GGA-PBEsol gives substitutional Ti on the Y site (Ti_Y) in Y2ScTe2 (P4/mbm, tetragonal) (on 1 of 12 sublattice sites) a substitution energy of 1.51 eV.